orthorhombic MnNi₅Ga₆ (Immm), (001) in-plane biaxial strain of +2% by DFT (PBEsol) (remark: not the ground state) -> average volume per atom 12.2 Å³ per atom